Computed values

Crystal; Space group; Functional; Result
CuGaCl₄; P-42c; the study of doping limits (r²SCAN, against HSE06's band edges); "n-type doping limit below the conduction-band bottom 2.15 eV; p-type doping limit above the valence-band top -0.11 eV"
Ba11Te3S6F4; R-3m; the study of doping limits (r²SCAN+rVV10, against HSE06's band edges); n-type doping limit below the conduction-band bottom -1.18 eV
LiTaSe₃; C2; the study of doping limits (r²SCAN, against HSE06's band edges); "n-type doping limit below the conduction-band bottom -0.03 eV; p-type doping limit above the valence-band top 0.66 eV"
Ca₂MgAs₂; Cmc2₁; the study of doping limits (r²SCAN+rVV10, against HSE06's band edges); "n-type doping limit below the conduction-band bottom -0.16 eV; p-type doping limit above the valence-band top 0.30 eV"
Sr₂MgTeO₆; C2/m; the study of doping limits (r²SCAN, against HSE06's band edges); n-type doping limit below the conduction-band bottom 0.63 eV
NaYTe2; R-3m; the study of doping limits (r²SCAN+rVV10, against HSE06's band edges); "n-type doping limit below the conduction-band bottom -0.56 eV; p-type doping limit above the valence-band top 0.01 eV"
Rb₂PdI₄; P4/mmm; the study of doping limits (r²SCAN+rVV10, against HSE06's band edges); "n-type doping limit below the conduction-band bottom 0.19 eV; p-type doping limit above the valence-band top 0.50 eV; lower doping limit 0.19 eV"
CsLaTe2; R-3m; the study of doping limits (r²SCAN+rVV10, against HSE06's band edges); n-type doping limit below the conduction-band bottom -0.97 eV
Ba₁₁Te₉Cl₄; R-3m; the study of doping limits (r²SCAN+rVV10, against HSE06's band edges); n-type doping limit below the conduction-band bottom -1.15 eV
rock salt PbTe; Fm-3m; the study of doping limits (r²SCAN+rVV10, against HSE06's band edges); "n-type doping limit below the conduction-band bottom 0.04 eV; p-type doping limit above the valence-band top -0.34 eV"
RbAg₂AsS₄; I222; the study of doping limits (r²SCAN+rVV10, against HSE06's band edges); n-type doping limit below the conduction-band bottom 0.90 eV
Ca₃Be₄Zn₂As₆; C2/m; the study of doping limits (r²SCAN+rVV10, against HSE06's band edges); "n-type doping limit below the conduction-band bottom 0.24 eV; p-type doping limit above the valence-band top -1.11 eV"
GaRhCl6; P4332; the study of doping limits (r²SCAN, against HSE06's band edges); n-type doping limit below the conduction-band bottom -0.14 eV